La4NiPt2 (C2/m); DFT-r2SCAN; mean atoms-in-molecules (AIM) basin volume for La 28.3 Å^3; mean atoms-in-molecules (AIM) basin volume for Ni 23.2 Å^3; mean atoms-in-molecules (AIM) basin volume for Pt 32.3 Å^3
Na2CaGe6O14 (C2); DFT-r2SCAN; mean atoms-in-molecules (AIM) basin volume for Na 8.9 Å^3; mean atoms-in-molecules (AIM) basin volume for Ca 12.0 Å^3; mean atoms-in-molecules (AIM) basin volume for Ge 7.3 Å^3; mean atoms-in-molecules (AIM) basin volume for O 14.8 Å^3